Cu3TaS2Te2 in Cmm2, uniaxial strain ε = +1.5% along [010]; DFT-PBEsol (remark: without LO-TO splitting); top zone-centre optical mode 403 cm^-1
VInAsF6 in P3; DFT-r2SCAN (remark: without LO-TO splitting); top zone-centre optical mode 569 cm^-1
Mo3Cu in Immm; DFT-HSE06 (remark: without LO-TO splitting); top zone-centre optical mode 256 cm^-1
hexagonal GeSb4Te7, uniaxial strain ε = +0.8% along [1-100]; r²SCAN+rVV10 (remark: without LO-TO splitting); top zone-centre optical mode 173 cm^-1
V4GaGe in P4/mmm; DFT-PBEsol (remark: without LO-TO splitting); top zone-centre optical mode 333 cm^-1
VRu2Zn in P4/mmm, uniaxial strain ε = -1% along [110]; DFT-HSE06 (remark: without LO-TO splitting); top zone-centre optical mode 301 cm^-1
W3Fe in Cmmm; DFT-r2SCAN (remark: without LO-TO splitting); top zone-centre optical mode 267 cm^-1
IrSn2 in Fm-3m; vdW-DF-cx (remark: without LO-TO splitting); top zone-centre optical mode 151 cm^-1
CaSn2Te3 in Immm; DFT-r2SCAN (remark: without LO-TO splitting); top zone-centre optical mode 170 cm^-1
FrRb2Ag3As2 in R-3m; DFT-PBEsol (remark: without LO-TO splitting); top zone-centre optical mode 236 cm^-1
YSc2AlN4 in R-3m, 3 GPa; DFT-PBEsol (remark: without LO-TO splitting); top zone-centre optical mode 673 cm^-1
MgSnO3 in P21/m; DFT-HSE06 (remark: without LO-TO splitting); top zone-centre optical mode 732 cm^-1
CoNi2Ga3 in P4/mmm; AM05 (remark: without LO-TO splitting); top zone-centre optical mode 242 cm^-1
Mg2Pd2Al in Immm; PET-OMAD-S (machine-learned potential) (remark: without LO-TO splitting); top zone-centre optical mode 373 cm^-1
Pd4PtAg4 in I4/mmm, uniaxial strain ε = +1% along [001]; DFT-r2SCAN (remark: without LO-TO splitting); top zone-centre optical mode 176 cm^-1
Rb2KTlI4 in P2/m; DFT-r2SCAN (remark: without LO-TO splitting); top zone-centre optical mode 108 cm^-1
In3Ga2AsSb4 in R3m; SOGGA (remark: without LO-TO splitting); top zone-centre optical mode 239 cm^-1
MgIr3 in Imm2; DFT-r2SCAN (remark: without LO-TO splitting); top zone-centre optical mode 340 cm^-1
Ba2SrNa in P4mm; PET-MAD-S 1.6 (machine-learned potential) (remark: without LO-TO splitting); top zone-centre optical mode 121 cm^-1
MgCu2S2Se in I-4m2; PET-MAD-S 1.6 (machine-learned potential) (remark: without LO-TO splitting); top zone-centre optical mode 349 cm^-1
Rb4HClBr2 in P2/m, -2% uniaxial strain along [001]; DFT-PBEsol (remark: without LO-TO splitting); top zone-centre optical mode 453 cm^-1
Ni2In3 in P-3m1, +2% equibiaxial strain in (11-20), other strain components zero; DFT-r2SCAN (remark: without LO-TO splitting); top zone-centre optical mode 188 cm^-1
α-GeTe, 1 GPa; DFT-PBEsol (remark: without LO-TO splitting); top zone-centre optical mode 115 cm^-1; vs experiment: GeTe (rhombohedral, R3m) at ambient pressure: highest zone-centre phonon 140 cm⁻¹ (A1 mode, Raman)
Zr2SnPtSe8 in P3m1, +1% biaxial strain in the (0001) plane; rVV10 (remark: without LO-TO splitting); top zone-centre optical mode 236 cm^-1